Calculated properties

[rev-vdW-DF2] Ru(0001) with adsorbed CH₃F: zero-point energy change on adsorption = 0.02 eV, net Bader charge on the adsorbate = -0.03 e, work function change on adsorption (one adsorbate per 1.02 nm²) = -0.66 eV, highest harmonic wavenumber of the adsorbate = 3057 cm-1
[rev-vdW-DF2] CH₃CH₂CH₃ adspecies on the Si termination of TaSi₂(101̄2): zero-point energy change on adsorption = 0.01 eV, net Bader charge on the adsorbate = -0.04 e, work function change on adsorption (one adsorbate per 1.53 nm²) = -0.06 eV, highest harmonic wavenumber of the adsorbate = 2997 cm-1
[rev-vdW-DF2] W(110) with adsorbed C₂H₄: zero-point energy change on adsorption = -0.04 eV, net Bader charge on the adsorbate = -0.82 e, work function change on adsorption (one adsorbate per 1.14 nm²) = -0.45 eV, highest harmonic wavenumber of the adsorbate = 2984 cm-1
[rev-vdW-DF2] MoCl₅ bound to the silicon-terminated (101̄1) face of hexagonal-phase MoSi₂ (remark: the surface itself rearranges): zero-point energy change on adsorption = 0.03 eV, net Bader charge on the adsorbate = -1.74 e, work function change on adsorption (one adsorbate per 1.07 nm²) = 0.43 eV, highest harmonic wavenumber of the adsorbate = 339 cm-1
[rev-vdW-DF2] Al/Co-terminated CoAl(110) with adsorbed CH₃CCH: zero-point energy change on adsorption = 0.06 eV, net Bader charge on the adsorbate = -1.24 e, work function change on adsorption (one adsorbate per 0.91 nm²) = -0.59 eV, highest harmonic wavenumber of the adsorbate = 2993 cm-1
[rev-vdW-DF2] Rh(C2H4)2Cp adsorbed on Si-terminated MnP-type RhSi(011) (axes b < a < c): zero-point energy change on adsorption = 0.04 eV, net Bader charge on the adsorbate = 0.24 e, work function change on adsorption (one adsorbate per 1.58 nm²) = -1.18 eV, highest harmonic wavenumber of the adsorbate = 3156 cm-1
[rev-vdW-DF2] CH₃CCH adspecies on the Si termination of CoSi₂(111): zero-point energy change on adsorption = 0.08 eV, net Bader charge on the adsorbate = -1.40 e, work function change on adsorption (one adsorbate per 1.12 nm²) = -0.42 eV, highest harmonic wavenumber of the adsorbate = 2989 cm-1
[rev-vdW-DF2] Sc(acac)3 adsorbed on Al/Sc-terminated Al3Sc(111), acac: acetylacetonate: zero-point energy change on adsorption = -0.06 eV, net Bader charge on the adsorbate = -3.21 e, work function change on adsorption (one adsorbate per 2.03 nm²) = -1.20 eV, highest harmonic wavenumber of the adsorbate = 3117 cm-1
[rev-vdW-DF2] Mo(321) with adsorbed Al(CH₃)₂Br (remark: some starts fell apart, so it may be short-lived): zero-point energy change on adsorption = -0.02 eV, net Bader charge on the adsorbate = -0.31 e, work function change on adsorption (one adsorbate per 1.11 nm²) = -0.23 eV, highest harmonic wavenumber of the adsorbate = 3006 cm-1
[rev-vdW-DF2] AlH₂(acac) adsorbed on the Al/Rh-terminated (110) surface of RhAl, acac: acetylacetonate: zero-point energy change on adsorption = 0.01 eV, net Bader charge on the adsorbate = 0.70 e, work function change on adsorption (one adsorbate per 1.01 nm²) = -1.69 eV, highest harmonic wavenumber of the adsorbate = 3120 cm-1
[rev-vdW-DF2] Zn(C₂H₅)(acac) adsorbed on the Ir(111) surface, acac: acetylacetonate: zero-point energy change on adsorption = -0.02 eV, net Bader charge on the adsorbate = 0.03 e, work function change on adsorption (one adsorbate per 1.61 nm²) = -0.97 eV, highest harmonic wavenumber of the adsorbate = 3047 cm-1
[rev-vdW-DF2] N/Ti-terminated TiN(100) with adsorbed CH₃CH₂CH₂CH₃: zero-point energy change on adsorption = 0 eV, net Bader charge on the adsorbate = -0.06 e, work function change on adsorption (one adsorbate per 1.07 nm²) = -0.25 eV, highest harmonic wavenumber of the adsorbate = 3007 cm-1
[rev-vdW-DF2] chd adsorbed on Al-terminated Al3Ti(110), chd: 1,3-cyclohexadiene: zero-point energy change on adsorption = -0.01 eV, net Bader charge on the adsorbate = -0.92 e, work function change on adsorption (one adsorbate per 1.4 nm²) = -0.21 eV, highest harmonic wavenumber of the adsorbate = 3073 cm-1
[rev-vdW-DF2] SiHCl₃ adsorbed on the Si-terminated HfSi(210) surface (b < c < a) (remark: some starts fell apart, so it may be short-lived): zero-point energy change on adsorption = -0.04 eV, net Bader charge on the adsorbate = -1.02 e, work function change on adsorption (one adsorbate per 1.07 nm²) = 0.44 eV, highest harmonic wavenumber of the adsorbate = 1433 cm-1
[rev-vdW-DF2] AlH(CH₃)₂ adspecies on the Al termination of RuAl(100): zero-point energy change on adsorption = 0.07 eV, net Bader charge on the adsorbate = -0.36 e, work function change on adsorption (one adsorbate per 1.07 nm²) = 0.14 eV, highest harmonic wavenumber of the adsorbate = 2992 cm-1
[rev-vdW-DF2] Rh(EtCp)(cod) adsorbed on Rh(111), cod: 1,5-cyclooctadiene: zero-point energy change on adsorption = -0.07 eV, net Bader charge on the adsorbate = 0.24 e, work function change on adsorption (one adsorbate per 1.57 nm²) = -1.58 eV, highest harmonic wavenumber of the adsorbate = 3127 cm-1
[rev-vdW-DF2] CO adsorbed on (101̄1)-oriented ε-TaN terminated by nitrogen atoms: zero-point energy change on adsorption = 0.06 eV, net Bader charge on the adsorbate = -1.41 e, work function change on adsorption (one adsorbate per 1.12 nm²) = 0.25 eV, highest harmonic wavenumber of the adsorbate = 1089 cm-1
[rev-vdW-DF2] Al(CH₃O)Cl₂ adspecies on the Al termination of Al₃Ta(110): zero-point energy change on adsorption = 0.02 eV, net Bader charge on the adsorbate = -0.94 e, work function change on adsorption (one adsorbate per 1.4 nm²) = 0.16 eV, highest harmonic wavenumber of the adsorbate = 3023 cm-1
[rev-vdW-DF2] SiBr2 adsorbed on Si-terminated Mo3Si(110) (remark: some starts fell apart, so it may be short-lived): zero-point energy change on adsorption = 0.04 eV, net Bader charge on the adsorbate = -0.28 e, work function change on adsorption (one adsorbate per 1.35 nm²) = 0.19 eV, highest harmonic wavenumber of the adsorbate = 449 cm-1
[rev-vdW-DF2] SiH3F adsorbed on Si-terminated C54-TiSi2(111) (remark: some starts fell apart, so it may be short-lived): zero-point energy change on adsorption = -0.01 eV, net Bader charge on the adsorbate = -0.31 e, work function change on adsorption (one adsorbate per 1.36 nm²) = 0.22 eV, highest harmonic wavenumber of the adsorbate = 2132 cm-1
[rev-vdW-DF2] ScCp2Cl adsorbed on Sc/Si-terminated ScSi(010) (axes c < a < b): zero-point energy change on adsorption = -0.04 eV, net Bader charge on the adsorbate = -0.79 e, work function change on adsorption (one adsorbate per 1.6 nm²) = 0.09 eV, highest harmonic wavenumber of the adsorbate = 3163 cm-1
[rev-vdW-DF2] CH3Cl adsorbed on Ni(111): zero-point energy change on adsorption = 0.02 eV, net Bader charge on the adsorbate = 0.03 e, work function change on adsorption (one adsorbate per 0.85 nm²) = -0.94 eV, highest harmonic wavenumber of the adsorbate = 3083 cm-1
[rev-vdW-DF2] Hf/N-terminated HfN(100) with adsorbed CH₃NH₂ (remark: the program warned about an electronic state): zero-point energy change on adsorption = 0.07 eV, net Bader charge on the adsorbate = -0.04 e, work function change on adsorption (one adsorbate per 1.03 nm²) = -0.39 eV, highest harmonic wavenumber of the adsorbate = 3354 cm-1
[rev-vdW-DF2] CHCNH2 adsorbed on Ni/Si-terminated NiSi(111): zero-point energy change on adsorption = 0.12 eV, net Bader charge on the adsorbate = -1.39 e, work function change on adsorption (one adsorbate per 1.16 nm²) = -1.17 eV, highest harmonic wavenumber of the adsorbate = 3526 cm-1